DD-PBE0 on HSE06 geometries run on ferroelectric orthorhombic HfO₂, La on the Hf site adjacent to C on the O site (LaHf–CO), charge 0, spin 1/2, on the O site with 4 Hf at a mean 2.18 Å, about C1 symmetry, nucleus: Hf with 7 O at 1.99 to 2.61 Å and 1 C at 2.14 Å, 2.14 Å from the atom with the most spin (remark: the electron may be partly the host's own; the isotropic part lacks core polarization) finished: isotropic ¹⁷⁷Hf hyperfine coupling a = -17.1 MHz, axial ¹⁷⁷Hf hyperfine coupling b (A∥ = a + 2b) = 1.01 MHz